First-principles data

Within DFT (PBEsol), randomly placed O atoms on C sites in WC [P-6m2] (2.9 per 100 lattice sites, or 6% of the C sites) is found to have a typical O–O NN distance of 5.17 Å, a typical d_NN(O→C) of 2.82 Å, a typical d_NN(O→W) of 2.21 Å, a typical C–C NN distance of 2.83 Å, a typical d_NN(C→W) of 2.17 Å and a typical W–W NN distance of 2.81 Å. Cu₆₅O₃₅ in amorphous form (rapidly cooled from the liquid state) was studied in DFT (PBEsol) (remark: a learned potential made the glass), where its typical spacing between each oxygen atom and the closest other oxygen atom equals 2.89 Å, its representative nearest-Cu distance for O atoms equals 1.83 Å and its typical spacing between each copper atom and the closest other copper atom equals 2.52 Å. Randomly placed interstitial O atoms in TaSi2 [P6222] (12.2 per 100 lattice sites) was studied in DFT (PBEsol) (remark: the interstitials may not be on their most stable site), where its typical O–O NN distance equals 2.50 Å, its typical d_NN(O→Ta) equals 2.07 Å, its typical d_NN(O→Si) equals 1.70 Å, its typical Ta–Ta NN distance equals 3.19 Å, its typical d_NN(Ta→Si) equals 2.58 Å and its typical Si–Si NN distance equals 2.51 Å. Within DFT (PBEsol), O randomly substituted for N in Mo₂N [I4₁/amd] (concentration 9% on the nitrogen sublattice, 3.1 per 100 sites overall) (remark: the perfect host distorts too; even the perfect host changes shape in PBEsol, so it may not keep this structure) is found to have a typical O–O NN distance of 4.77 Å, a typical d_NN(O→N) of 2.75 Å, a typical d_NN(O→Mo) of 2.12 Å, a typical N–N NN distance of 2.79 Å, a typical d_NN(N→Mo) of 2.09 Å and a typical Mo–Mo NN distance of 2.73 Å. O randomly substituted for N in ZrN [Fm-3m] (concentration 12% on the nitrogen sublattice, 5.8 per 100 sites overall) was studied in DFT (PBEsol), where its typical O–O NN distance equals 3.18 Å, its typical d_NN(O→N) equals 3.18 Å, its typical d_NN(O→Zr) equals 2.29 Å, its typical N–N NN distance equals 3.20 Å, its typical d_NN(N→Zr) equals 2.23 Å and its typical Zr–Zr NN distance equals 3.16 Å. Within DFT (PBEsol), O atoms dispersed at random in the lattice interstices of VSi₂ [P6₂22] (N_defects/N_sites = 3.2/100) (remark: the interstitials may not be on their most stable site) is found to have a typical O–O NN distance of 4.95 Å, a typical d_NN(O→V) of 1.95 Å, a typical d_NN(O→Si) of 1.78 Å, a typical V–V NN distance of 3.07 Å, a typical d_NN(V→Si) of 2.48 Å and a typical Si–Si NN distance of 2.47 Å. Within DFT (PBEsol), randomly placed interstitial O atoms in Al [Fm-3m] (2.9 per 100 lattice sites) is found to have a typical O–O NN distance of 5.57 Å, a typical d_NN(O→Al) of 1.88 Å and a typical Al–Al NN distance of 2.82 Å. O atoms dispersed at random in the lattice interstices of Ni₂Al₃ [P-3m1] (concentration of 3.0 per 100 lattice sites, initially placed at the site identified by a DFT search) was studied in DFT (PBEsol) (remark: the interstitials may not be on their most stable site; many interstitials left their starting site), where its typical O–O NN distance equals 4.40 Å, its typical d_NN(O→Ni) equals 1.93 Å, its typical d_NN(O→Al) equals 1.85 Å, its typical Ni–Ni NN distance equals 2.70 Å, its typical d_NN(Ni→Al) equals 2.41 Å and its typical Al–Al NN distance equals 2.72 Å. Within DFT (PBEsol), O atoms dispersed at random in the lattice interstices of Al₃Sc [Pm-3m] (N_defects/N_sites = 2.9/100) is found to have a typical O–O NN distance of 6.05 Å, a typical d_NN(O→Sc) of 2.13 Å, a typical d_NN(O→Al) of 1.83 Å, a typical Sc–Sc NN distance of 4.03 Å, a typical d_NN(Sc→Al) of 2.84 Å and a typical Al–Al NN distance of 2.85 Å. Randomly placed interstitial O atoms in Mo3Al [Pm-3n] (6.2 per 100 lattice sites) was studied in DFT (PBEsol), where its typical O–O NN distance equals 2.96 Å, its typical d_NN(O→Al) equals 1.76 Å, its typical d_NN(O→Mo) equals 1.99 Å, its typical Al–Al NN distance equals 4.15 Å, its typical d_NN(Al→Mo) equals 2.69 Å and its typical Mo–Mo NN distance equals 2.46 Å. O randomly substituted for C in TiC [Fm-3m] (concentration 24% on the carbon sublattice, 12.0 per 100 sites overall) was studied in DFT (PBEsol), where its typical O–O NN distance equals 2.96 Å, its typical d_NN(O→C) equals 2.99 Å, its typical d_NN(O→Ti) equals 2.12 Å, its typical C–C NN distance equals 3.01 Å, its typical d_NN(C→Ti) equals 2.07 Å and its typical Ti–Ti NN distance equals 2.95 Å. O atoms dispersed at random in the lattice interstices of Ni₂Si [Pnma] (N_defects/N_sites = 12.0/100) was studied in DFT (PBEsol) (remark: a cell changed shape, which a film might not allow; not fully relaxed), where its typical O–O NN distance equals 3.36 Å, its typical d_NN(O→Si) equals 1.75 Å, its typical d_NN(O→Ni) equals 2.01 Å, its typical Si–Si NN distance equals 3.11 Å, its typical d_NN(Si→Ni) equals 2.24 Å and its typical Ni–Ni NN distance equals 2.47 Å.